First-principles data

When HgCd2ZnSe4 [I-42m] is calculated with r²SCAN+rVV10, the energy of formation is -0.62 eV/atom.

We ran a fit to the RPA's screening (on r²SCAN's bands) on rhombohedral perovskite potassium metaniobate and found that its inverse range of the screening is 1.40 Å⁻¹.

When PbReO4F [P-1] is calculated with r²SCAN+rVV10, the bulk modulus is 22 GPa.

We ran HSE06 with spin-orbit coupling on Tl2Pb2O3 [I2_13, No. 199] and found that its spin splitting at the conduction edge in HSE06 is 12 meV, its valley splitting of the valence edge in HSE06 is 0.000 meV and its excess of the least direct gap over the band gap with spin-orbit coupling in HSE06 is 0.13 eV.